Calculated properties

- monoclinic V2FeAuO8 [P2_1/m]: PBE+U highest spin magnetic moment among all atomic sites 4.260 μ_B
- trigonal Mg2PbN2 [P-3m1]: PBE+D3(BJ) lowest optical phonon frequency at Γ (imaginary shown as negative) 66.90 cm^-1
- monoclinic ZnCdMg2Se4 [C2/m]: SevenNet-l3i5 (machine-learned potential) volume 21.3 A^3/atom
- A15 Ta3Sb: GGA-PBEsol density 15.34 g/cm3, mean nearest-neighbor separation 2.698 Å, a 5.241 Å, average distance from the Sb site to its 12 nearest neighbors 2.930 Å; vs experimental value: a = 5.259 Å (A15)